Computed values

Q: What does r2SCAN+rVV10//rev-vdW-DF2 give for adsorbed cyclo-C(CH3)(O)CHCHCHCH on the (111) surface of rhodium (remark: the same calculation in rev-vdW-DF2 missed its lab check; the slab's lower magnetic state isn't used)?
A: The E_form (ref. CH4(g), H2O(g), H2(g)) is 5.73 eV.

Q: What does HSE06 give for H interstitial in amorphous In-Ga-Zn-O (In:Ga:Zn = 1:1:4) (mean over sites, Fermi level at the conduction band minimum, against ½H2) (remark: a learned potential made the glass; not checked against measurements; some of its traps are shallow in r2SCAN, and may ionise in a larger cell)?
A: The formation energy at charge -1 is 0.57 eV.

Task: estimate the optB88-vdW//rev-vdW-DF2 result for Ni(111) with adsorbed NH2 (remark: the same calculation in rev-vdW-DF2 missed its lab check).
Answer: energy of formation from NH3(g) and H2(g) -0.43 eV

Task: estimate the r²SCAN result for one added water molecule (whole or as two hydroxyls) in amorphous Ga-Zn oxide (Ga:Zn = 1:5) (at a site beside a void where it rests at charge 0 as two hydroxyls, with O bonded to Zn at 2.02 Å, Zn at 2.03 Å, Zn at 2.22 Å, and O bonded to Zn at 1.99 Å, Zn at 2.03 Å, Zn at 2.08 Å, Fermi level at the conduction band minimum, against water vapour) (remark: a learned potential made the glass; not checked against measurements, and a related check on crystals missed; without dispersion; one site in one model; includes a lasting rearrangement of the glass).
Answer: formation energy at charge 0 -1.60 eV

Q: What does r2SCAN+rVV10//rev-vdW-DF2 give for Ni(C2H4)Cl adsorbed on Al/Ni-terminated NiAl(110) (remark: the same calculation in rev-vdW-DF2 missed its lab check)?
A: The formation energy w.r.t. Ni(s) + CH4(g) + HCl(g) + H2(g) is 0.84 eV.

Task: estimate the r2SCAN+rVV10//rev-vdW-DF2 result for Ni(PF3)/NiSi(111) with mixed Ni/Si termination (remark: the same calculation in rev-vdW-DF2 missed its lab check).
Answer: formation energy w.r.t. Ni(s) + HF(g) + PH3(g) + H2(g) -3.93 eV

Task: estimate the HSE06 (relaxed in HSE06) result for interstitial F in amorphous In-Zn oxide (In:Zn = 1:1) (at a site where it rests at charge -1 as a fluoride ion, with F bonded to Zn at 2.04 Å, Zn at 2.09 Å, In at 2.16 Å, Fermi level at the conduction band minimum, against ½F2) (remark: a learned potential made the glass; not checked against measurements; one site in one model; includes a lasting rearrangement of the glass).
Answer: formation energy at charge -1 -2.98 eV

Task: estimate the optB88-vdW//rev-vdW-DF2 result for adsorbed cyclo-CCHCHCHCH on the (111) surface of molybdenum (remark: the same calculation in rev-vdW-DF2 missed its lab check).
Answer: energy of formation from CH4(g) and H2(g) 4.19 eV

Q: What does HSE06 (relaxed in HSE06) give for Cl interstitial in amorphous In-Ga-Zn-O (In:Ga:Zn = 3:2:1) (site where it sits as a chloride ion in charge state -1, Cl bonded to two In atoms at 2.66 and 2.75 Å, E_F at the CBM, relative to ½Cl2) (remark: a learned potential made the glass; not checked against measurements; one site in one model; includes a lasting rearrangement of the glass)?
A: The formation energy at charge -1 is 0.07 eV.

Task: estimate the HSE06 result for nitrogen incorporated in place of oxygen in an amorphous oxide of In, Ga and Zn in the atomic ratio 1:1:2 (mean over 3 sites with 1 In + 1 Ga + 2 Zn around the defect's anion, Fermi level at the conduction band minimum, against ½N2 and ½O2) (remark: a learned potential made the glass; not checked against measurements, and a related check on crystals missed; a single hole may be bound too weakly).
Answer: formation energy at charge 0 4.78 eV

Task: estimate the r²SCAN result for hafnium at an interstitial site near the junction of monoclinic-phase HfO2(001) and amorphous SiO2 (1.1 Å into the amorphous SiO2 from interface 2, bonded to 5 O at charge +4, bonded to 6 O at charge -2, Fermi level at the VBM of monoclinic HfO2, against hcp Hf) (remark: one site in one model; includes a wider rearrangement of the stack; the defect moves or rebonds away from this site; not converged with the cell's size; not checked against measurements).
Answer: formation energy of the defect with charge q = +4 -12.01 eV

Q: What does r2SCAN+rVV10//rev-vdW-DF2 give for the SiCl–TiSi2(131) adsorption system (Strukturbericht C54 substrate, Si/Ti termination, Miller indices in the a < b < c setting) (remark: the same calculation in rev-vdW-DF2 missed its lab check; some starts fell apart, so it may be short-lived)?
A: The E_form (ref. SiH4(g), HCl(g), H2(g)) is -1.91 eV.

Q: What does optB88-vdW//rev-vdW-DF2 give for atomic O adsorbed on Co/Si-terminated CoSi(100) precovered with 13.7 Si per nm² (1.17 nm² cell) (remark: the same calculation in rev-vdW-DF2 missed its lab check on clean surfaces)?
A: The energy of formation from H2O(g) and H2(g) is -1.63 eV and the ΔΔE_ads vs. clean surface (positive = weaker binding) is -1.06 eV.

Task: estimate the r2SCAN+rVV10//rev-vdW-DF2 result for cyclic surface species [C(CH2CH3)(SiH)CHCHCHCH] on the Si termination of NiSi2(111) (remark: the same calculation in rev-vdW-DF2 missed its lab check).
Answer: E_form (ref. CH4(g), SiH4(g), H2(g)) 6.67 eV

Q: What does r2SCAN+rVV10//rev-vdW-DF2 give for CNH on the Al-terminated (100) surface of RuAl (remark: the same calculation in rev-vdW-DF2 missed its lab check)?
A: The E_form (ref. CH4(g), NH3(g), H2(g)) is 2.48 eV.

Task: estimate the r²SCAN result for amorphous gallium zinc oxide (2:1 Ga:Zn) with one O replaced by Cl (site: O, original coordination: 2 Ga (1.82, 1.84 Å) + 1 Zn (1.95 Å), Fermi level: CBM, reference states: ½Cl2 and ½O2) (remark: a learned potential made the glass; not checked against measurements; one site in one model; includes a lasting rearrangement of the glass).
Answer: formation energy at charge +1 2.60 eV and formation energy at charge -1 3.77 eV

Q: What does r²SCAN give for interstitial O in amorphous In-Ga oxide (In:Ga = 1:1) (at a site where it rests at charge 0 as a peroxide ion, with O bonded to Ga at 1.93 Å, Ga at 1.94 Å, and O bonded to Ga at 1.98 Å, In at 2.15 Å, Fermi level at the conduction band minimum, against ½O2) (remark: a learned potential made the glass; not checked against measurements, and a related check on crystals missed; a single hole may be bound too weakly; one site in one model; includes a lasting rearrangement of the glass)?
A: The formation energy at charge -1 is -0.30 eV.

Q: What does r2SCAN+rVV10//rev-vdW-DF2 give for Al(Me-amd)(CH3) adsorbed on Ru(10-11) (Me-amd: N,N'-dimethylacetamidinate) (remark: the same calculation in rev-vdW-DF2 missed its lab check)?
A: The formation energy w.r.t. Al(s) + CH4(g) + NH3(g) + H2(g) is 1.09 eV.

Task: estimate the rev-vdW-DF2 result for a Co(CO)3 adsorbate on Si-terminated CoSi2(111) bearing 2.7 O atoms nm⁻² (A = 1.12 nm²) (remark: this method missed its lab check on clean surfaces; the surface itself rearranges).
Answer: formation energy w.r.t. Co(s) + CH4(g) + H2O(g) + H2(g) 4.19 eV

Task: estimate the optB88-vdW//rev-vdW-DF2 result for SiH3SiHSiH3 adsorbed on Si-terminated PtSi(011) (axes b < a < c) (remark: the same calculation in rev-vdW-DF2 missed its lab check).
Answer: energy of formation from SiH4(g) and H2(g) -1.18 eV

Q: What does HSE06 give for oxygen vacancy (V_O) in amorphous indium gallium zinc oxide with In:Ga:Zn = 2:1:3 (averaged over 4 sites whose O site has 2 In and 1 Zn neighbours, Fermi energy at the CBM, μ taken from ½O2) (remark: a learned potential made the glass; not checked against measurements; some of its traps are shallow in r2SCAN, and may ionise in a larger cell)?
A: The formation energy at charge 0 is 3.23 eV.

Q: What does RPBE//rev-vdW-DF2 give for atomic B adsorbed on Si-terminated MnP-type RhSi(011) (axes b < a < c) (remark: the same calculation in rev-vdW-DF2 missed its lab check)?
A: The energy of formation from BH3(g) and H2(g) is 0.29 eV.

Q: What does HISS give for F_i in a-In2O3 (fluoride site in the -1 state, F bound to 3 In (2.17, 2.26, 2.55 Å), E_F at the CB edge, vs. ½F2) (remark: a learned potential made the glass; not checked against measurements; one site in one model)?
A: The formation energy at charge -1 is -3.50 eV.

Task: estimate the r²SCAN result for amorphous Ru37Ta37N26 with one tantalum atom removed (sample mean, one value per site) (remark: not checked against measurements; a learned potential made the glass; only 2 sites gave a value; sites were chosen for an easy hop of the host's atom).
Answer: ΔE_f relative to bulk tantalum 2.46 eV

Task: estimate the HSE06 (relaxed in HSE06) result for oxygen interstitial (O_i) in a-InGaZnO4 quenched at a rate of 270 K/ps (at a site where it rests at charge 0 as a peroxide ion, with O bonded to Ga at 2.05 Å, and O bonded to Zn at 1.98 Å, In at 2.28 Å, In at 2.29 Å, Fermi level at the conduction band minimum, against ½O2) (remark: a learned potential made the glass; not checked against measurements, and a related check on crystals missed; one site in one model; includes a lasting rearrangement of the glass; a lower form of another sort isn't counted).
Answer: formation energy at charge -1 0.40 eV

Task: estimate the HISS result for O-vacancy defect near the interface of an amorphous Al2O3 film on amorphous InGaZn4O7 (2.1 Å from interface 2 in a-Al2O3, coordinated by 3 Al, E_F at the a-InGaZn4O7 VBM, chemical potential referenced to O2 molecules) (remark: one site in one model; not converged with the cell's size; not checked against measurements).
Answer: formation energy of the defect with charge q = +1 3.38 eV and formation energy of the defect with charge q = 0 6.18 eV

Q: What does r2SCAN+rVV10//rev-vdW-DF2 give for CH3C(C)OH* on mixed Ru/Si-terminated RuSi(110) (CsCl structure) (remark: the same calculation in rev-vdW-DF2 missed its lab check)?
A: The E_form (ref. CH4(g), H2O(g), H2(g)) is 3.47 eV.

Q: What does rev-vdW-DF2 give for adsorbed SiH2CH3 on the silicon-terminated (210) surface of TiSi (indexed with b < c < a) (remark: this method missed its lab check)?
A: The E_form (ref. CH4(g), SiH4(g), H2(g)) is -0.84 eV.

Task: estimate the HSE06 result for interstitial H near the interface of a-SiO2 on a-InGaZnO4 (interface model 2) (0.9 Å inside a-SiO2 from interface 2, coordinated by 1 O (q = +1) or 1 Zn (q = -1), E_F = E_V of a-InGaZnO4, H2 molecule reference) (remark: one site in one model; its depth differs with its charge; not checked against measurements).
Answer: formation energy of the defect with charge q = +1 -3.02 eV

Task: estimate the rev-vdW-DF2 result for CH3N(CH3)CH2CHN(CH2)CH3/CoAl(110) with mixed Al/Co termination (remark: this method missed its lab check).
Answer: E_form (ref. CH4(g), NH3(g), H2(g)) 4.78 eV

Task: estimate the rev-vdW-DF2 result for Al(CH3)Cl/RhAl(110) with mixed Al/Rh termination (remark: this method missed its lab check).
Answer: formation energy w.r.t. Al(s) + CH4(g) + HCl(g) + H2(g) -2.16 eV

Task: estimate the RPBE//rev-vdW-DF2 result for SiClOH/t-MoSi2(112) (Si-terminated) (remark: the same calculation in rev-vdW-DF2 missed its lab check).
Answer: ΔE_form (ref. H2O(g), SiH4(g), HCl(g), H2(g)) -1.45 eV